{"compound": "7.6×10²⁰ cm⁻³ Ga-doped SiC (polytype 3C, F-43m, Si-site dopant fraction 1.56%)", "system": "periodic dopants in the neutral charge state, lattice vectors of the r2SCAN-relaxed undoped host, spin-orbit effects omitted", "method": "r2SCAN meta-GGA", "remark": "the same calculation in HSE06 missed its lab check", "calculated bandgap shift upon doping, measured between the host-like band edges [eV]": -0.052}
{"compound": "heavily doped SiGe (F-43m) with 3.7% substitution of Ge by Sn ([Sn] = 8.7×10²⁰ cm⁻³)", "system": "chemically ordered alloy, periodic neutral impurities, r2SCAN lattice of the undoped host, spin-orbit coupling neglected", "method": "LAK on r2SCAN geometries", "remark": "the same calculation in HSE06 missed its lab check", "calculated bandgap shift upon doping, measured between the host-like band edges [eV]": -0.035}
{"compound": "In2O3 (Ia-3) with Ga on 3.12% of the In sites (9.5×10²⁰ cm⁻³)", "system": "periodic array of neutral dopants, site beside 6 O, at the undoped r2SCAN lattice, site symmetry -3, no spin-orbit coupling", "method": "HSE06 on r2SCAN geometries", "remark": "this method missed its lab check; another form is close in energy, and other methods may prefer it", "calculated bandgap shift upon doping, measured between the host-like band edges [eV]": -0.028}
{"compound": "SnO2 (P42/mnm) doped on the Sn site at an atomic ratio Ti/(Ti + Sn) = 3.12% (8.6×10²⁰ cm⁻³)", "system": "periodic dopants in the neutral charge state, lattice vectors of the r2SCAN-relaxed undoped host, spin-orbit effects omitted", "method": "r2SCAN meta-GGA", "remark": "the same calculation in HSE06 missed its lab check", "calculated bandgap shift upon doping, measured between the host-like band edges [eV]": 0.081}
{"compound": "In-doped β-Ga2O3 (C2/m, 2.5% of Ga sites substituted, 9.5×10²⁰ cm⁻³)", "system": "dopants: neutral and periodic, site neighbors: 6 O, lattice: undoped r2SCAN, SOC: off", "method": "LAK on r2SCAN geometries", "remark": "the same calculation in HSE06 missed its lab check", "calculated bandgap shift upon doping, measured between the host-like band edges [eV]": 0.020}
{"compound": "GaAs (F-43m) with Zn on 3.12% of the Ga sites (6.9×10²⁰ cm⁻³)", "system": "periodic array of neutral dopants, at the undoped r2SCAN lattice, no spin-orbit coupling", "method": "LAK on r2SCAN geometries", "remark": "the same calculation in HSE06 missed its lab check", "calculated bandgap shift upon doping, measured between the host-like band edges [eV]": -0.028}
{"compound": "heavily doped InAs (F-43m) with 1.56% substitution of As by Si ([Si] = 2.8×10²⁰ cm⁻³)", "system": "periodic dopant array, charge state q = 0, cell fixed to the undoped r2SCAN+rVV10 lattice, no SOC", "method": "TASK on r2SCAN geometries", "remark": "the same calculation in HSE06 missed its lab check", "calculated bandgap shift upon doping, measured between the host-like band edges [eV]": -0.013}
{"compound": "Si (Fd-3m) with C on 0.781% of the Si sites (3.9×10²⁰ cm⁻³)", "system": "periodic array of neutral dopants, at the undoped r2SCAN lattice, no spin-orbit coupling", "method": "LAK on r2SCAN geometries", "remark": "the same calculation in HSE06 missed its lab check", "calculated bandgap shift upon doping, measured between the host-like band edges [eV]": -0.007}
{"compound": "β-Ga2O3 (C2/m) with Al on 1.67% of the Ga sites (6.3×10²⁰ cm⁻³)", "system": "periodic array of neutral dopants, site beside 6 O, at the undoped r2SCAN lattice, site symmetry m, no spin-orbit coupling", "method": "LAK on r2SCAN geometries", "remark": "the same calculation in HSE06 missed its lab check; another form is close in energy, and other methods may prefer it", "calculated bandgap shift upon doping, measured between the host-like band edges [eV]": 0.008}
{"compound": "InGaZnO4 (R3m) with Hf on 11.1% of the In sites (1.4×10²¹ cm⁻³)", "system": "crystal with Ga and Zn in separate layers, periodic array of neutral dopants, at the undoped r2SCAN lattice, site symmetry m, no spin-orbit coupling", "method": "HSE06 on r2SCAN geometries", "remark": "this method missed its lab check; another form is close in energy, and other methods may prefer it", "calculated bandgap shift upon doping, measured between the host-like band edges [eV]": -0.089}
{"compound": "β-Ga2O3 (C2/m) with Nb on 8.33% of the Ga sites (3.2×10²¹ cm⁻³)", "system": "periodic array of neutral dopants, site beside 6 O, at the undoped r2SCAN lattice, site symmetry m, no spin-orbit coupling", "method": "LAK on r2SCAN geometries", "remark": "the same calculation in HSE06 missed its lab check; dopant states pin the Fermi level, so the carrier count is an estimate", "calculated bandgap shift upon doping, measured between the host-like band edges [eV]": 0.361}
{"compound": "GaAs (F-43m) with Be on 6.25% of the Ga sites (1.4×10²¹ cm⁻³)", "system": "periodic array of neutral dopants, at the undoped r2SCAN lattice, no spin-orbit coupling", "method": "r2SCAN meta-GGA", "remark": "the same calculation in HSE06 missed its lab check", "calculated bandgap shift upon doping, measured between the host-like band edges [eV]": 0.077}